Computed values

* Ca4Pd2Au (space group R-3m): PET-MAD-S 1.6 (machine-learned potential) lowest Γ-point phonon frequency excluding acoustic modes (imaginary reported as negative) 55.39 cm⁻¹